We ran r²SCAN+rVV10 on the reaction butanal → C4H7O* + H* (by C-H scission, with the H going to the surface's N) on pristine (100) surface of TiN (1.16 nm² periodic slab model) (remark: not checked against measurements) and found that its reaction energy from the separated reactants to the adsorbed products is -0.81 eV. We ran B2GP-PLYP-D3(BJ)//ωB97X-D3(BJ) on the gas-phase ion-pair formation e⁻ + Si2H5(NiPr2) → SiH3SiH2N(CH(CH3)2)CHCH3⁺ + CH3⁻ + e⁻ (parent molecule: (diisopropylamino)disilane) (remark: not checked against measurements) and found that its thermochemical threshold at 0 K is 8.35 eV. We ran transition-state theory on r²SCAN+rVV10 on H2O adsorbed on a full inhibitor layer of acetylacetone (enol) (bound by Hacac + OH* → C5H7O2* + H2O; 2.8 per nm²) on Cu2O(100) with 5.6 bridging OH per nm² (a model of copper's native oxide) (1.43 nm² cell, gas at 10 Pa) (remark: this method missed its lab check on layers' densities and losses) and found that its log10 of the equilibrium site occupancy (fraction of sites) by the intact molecule at 250 °C, neglecting reactions is -7.4. When a Si atom (in Cl3Si; bonded to 3 Cl, and to Al of the surface) of reacted SiCl4 (split into Cl3Si (on Al) and Cl (on Al)) on adsorbate-free Al(111) (adsorbed at a surface density of 0.91 × 10¹⁴ per cm²) is calculated with RPBE ΔSCF on r²SCAN+rVV10 geometries (remark: its lab check passed, but had no case like this; other products may be lower), the binding energy Eb of the silicon 2p3/2 level with respect to the Fermi energy after calibration to one experimental line is 101.59 eV. We ran r²SCAN+rVV10 on single zirconium adatom on a suspended pristine graphene membrane (at its landing site) and found that its Bader charge of Zr is 0.84 e, its local magnetic moment on the Zr atom from Hirshfeld partitioning is 2.46 Bohr magnetons, its total magnetisation is 3.25 Bohr magnetons and its nearest-neighbor Zr–C distance is 2.47 angstrom. We ran r²SCAN+rVV10 on HfO₂ (polar orthorhombic, No. 29) doped with Al and Nb on 12.5% and 12.5% of the cation sites respectively (stress-free, single Hf₂₄Al₄Nb₄O₆₄ special quasirandom structure, lowest-barrier path found without constraints for polarization reversal in 32 formula units) (remark: the saddle is unconfirmed) and found that its volume per cation site at the transition state is 33.03 Å^3 and its calculated band-gap energy (at the transition state) is 3.75 eV. We ran LC-ωPBE-D3(BJ)/SMD//B3LYP-D4 on Ge–Si oxidation by HO₂⁻(aq) in SiGe modeled as the Ge(OH)₃-SiH₃ cluster (stepwise oxidation mechanism, 3 additional explicit waters, etchant concentration 1 mol/L) (remark: this method missed its lab check; ωB97M-V's barriers for Ge and SiGe are far above those from measured etch rates) and found that its Gibbs free energy barrier at 25 °C (largest rise from the reactants or any preceding minimum) is 93.7 kJ mol⁻¹ and its log10(k_Eyring/s⁻¹) per bond at 25 °C with 1 mol/L etchant is -3.6. We ran B2GP-PLYP-D3(BJ)//ωB97X-D3(BJ) on the gas-phase dissociative ionization e⁻ + Hf(EtCp)(NMe2)2 → Hf(EtCp)(NMe2) + NMe2⁺ + 2 e⁻ (remark: not checked against measurements; a ground state's spin is unsure; the ion is taken intact, though it has a lower isomer) and found that its thermochemical threshold at 0 K is 12.93 eV.